transition-state theory on optB88-vdW//r²SCAN+rVV10 gives the reaction OH* + Hacac → acac* + H2O (Hacac = acetylacetone (enol)) on amorphous SiO2 with 4.1 OH/nm² (1.45 nm² cell, gas at 10 Pa) (remark: r2SCAN+rVV10 missed its lab check on sticking probabilities; a higher saddle may lie on the way; one patch of a glass that a learned potential made; the slab has a lower form) a log10 of net reaction events per site per second at 150 °C, disregarding competing reactions of -5.9, a log10 of net reaction events per site per second at 250 °C, disregarding competing reactions of -4.4, a log10 of net reaction events per site per second at 350 °C, disregarding competing reactions of -4.0 and a log10 of net reaction events per site per second at 450 °C, disregarding competing reactions of -3.7.